wurtzite GaN containing 4.17 at.% scandium relative to total cations (unstressed, one Ga$_{46}$Sc$_{2}$N$_{48}$ SQS, uniform polarity inversion across the flat-layer hexagonal state) was studied in r2SCAN meta-GGA, where its c-axis spontaneous polarization, half the polarization change on switching equals 131.8 μC cm⁻².
Within r2SCAN+rVV10, polar orthorhombic (Pca21) HfO2 ((001) film at +2% biaxial strain, uniform polarization reversal with the polar and spacer layers swapping roles) (remark: not checked against measurements) is found to have a c-axis spontaneous polarization, half the polarization change on switching of 46.4 μC cm⁻².
wurtzite AlN containing 33.3 at.% gadolinium relative to total cations (biaxially strained (+3%) (0001) film, single Al$_{32}$Gd$_{16}$N$_{48}$ SQS, coherent polarization reversal through the layered hexagonal phase) was studied in DFT (PBEsol), where its c-axis spontaneous polarization, half the polarization change on switching equals 90.4 μC cm⁻².
Within DFT-LDA, wurtzite GaN containing 16.7 at.% scandium relative to total cations (unstressed, one Ga$_{40}$Sc$_{8}$N$_{48}$ SQS, uniform polarity inversion across the flat-layer hexagonal state) is found to have a c-axis spontaneous polarization, half the polarization change on switching of 128.5 μC cm⁻².
Sc-doped wurtzite GaN with Sc on 25% of cation sites, filling adjacent (0001) planes one after another (free of stress, Ga$_{36}$Sc$_{12}$N$_{48}$ per cell, coherent 180° polarization switching through the hexagonal layered form) was studied in DFT-LDA, where its c-axis spontaneous polarization, half the polarization change on switching equals 126.2 μC cm⁻².
Within DFT (PBEsol), wurtzite AlN containing 41.7 at.% gadolinium relative to total cations (unstressed, one Al$_{28}$Gd$_{20}$N$_{48}$ SQS, uniform polarity inversion across the flat-layer hexagonal state) is found to have a c-axis spontaneous polarization, half the polarization change on switching of 101.2 μC cm⁻².
wurtzite GaN containing 33.3 at.% scandium relative to total cations (biaxially strained (-2%) (0001) film, single Ga$_{32}$Sc$_{16}$N$_{48}$ SQS, coherent polarization reversal through the layered hexagonal phase) was studied in r2SCAN meta-GGA, where its c-axis spontaneous polarization, half the polarization change on switching equals 126.4 μC cm⁻².
wurtzite GaN containing 50 at.% scandium relative to total cations (biaxially strained (+1%) (0001) film, single Ga$_{24}$Sc$_{24}$N$_{48}$ SQS, coherent polarization reversal through the layered hexagonal phase) was studied in r2SCAN+rVV10, where its c-axis spontaneous polarization, half the polarization change on switching equals 91.9 μC cm⁻², its mean displacement of the anion sublattice relative to the cation sublattice equals 0.916 Å and its effective charge per anion over the polarization reversal path equals -3.17 e.
Within DFT (PBEsol), wurtzite Al0.67Sc0.33N with Zn on 18.8% of the cation sites and compensating vacancies on 6.25% of the N sites (stress-free, one quasi-random Al23Sc16Zn9N45 cell, uniform polarization reversal through the layered hexagonal structure) is found to have a c-axis spontaneous polarization, half the polarization change on switching of 78.6 μC cm⁻².
wurtzite AlN containing 41.7 at.% scandium relative to total cations (biaxially strained (+2%) (0001) film, single Al$_{28}$Sc$_{20}$N$_{48}$ SQS, coherent polarization reversal through the layered hexagonal phase) was studied in r2SCAN+rVV10, where its c-axis spontaneous polarization, half the polarization change on switching equals 82.7 μC cm⁻², its mean displacement of the anion sublattice relative to the cation sublattice equals 0.775 Å and its effective charge per anion over the polarization reversal path equals -3.15 e.
Within DFT (PBEsol), wurtzite ZnO containing 16.7 at.% magnesium relative to total cations (biaxially strained (-2%) (0001) film, single Zn$_{40}$Mg$_{8}$O$_{48}$ SQS, coherent polarization reversal through the layered hexagonal phase) is found to have a c-axis spontaneous polarization, half the polarization change on switching of 92.9 μC cm⁻².
Within r2SCAN meta-GGA, wurtzite AlN containing 25 at.% scandium relative to total cations (biaxially strained (0%) (0001) film, single Al$_{36}$Sc$_{12}$N$_{48}$ SQS, coherent polarization reversal through the layered hexagonal phase) is found to have a c-axis spontaneous polarization, half the polarization change on switching of 117.2 μC cm⁻².
Within r2SCAN meta-GGA, wurtzite ZnO containing 66.7 at.% magnesium relative to total cations (biaxially strained (+2%) (0001) film, single Mg$_{32}$Zn$_{16}$O$_{48}$ SQS, coherent polarization reversal through the layered hexagonal phase) is found to have a c-axis spontaneous polarization, half the polarization change on switching of 67.6 μC cm⁻².
polar orthorhombic (Pca21) Hf0.5Zr0.5O2 ((111) film at +1% biaxial strain, one quasi-random Hf16Zr16O64 cell, uniform polarization reversal with the polar and spacer layers swapping roles) was studied in DFT (PBEsol) (remark: not checked against measurements), where its c-axis spontaneous polarization, half the polarization change on switching equals 52.1 μC cm⁻².
Within DFT-LDA, wurtzite GaN containing 16.7 at.% gadolinium relative to total cations (biaxially strained (-1%) (0001) film, single Ga$_{40}$Gd$_{8}$N$_{48}$ SQS, coherent polarization reversal through the layered hexagonal phase) is found to have a c-axis spontaneous polarization, half the polarization change on switching of 127.7 μC cm⁻².
Within r2SCAN+rVV10, wurtzite ZnO containing 75 at.% magnesium relative to total cations (unstressed, one Mg$_{36}$Zn$_{12}$O$_{48}$ SQS, uniform polarity inversion across the flat-layer hexagonal state) is found to have a c-axis spontaneous polarization, half the polarization change on switching of 77.0 μC cm⁻², a mean displacement of the anion sublattice relative to the cation sublattice of 1.121 Å and an effective charge per anion over the polarization reversal path of -2.01 e.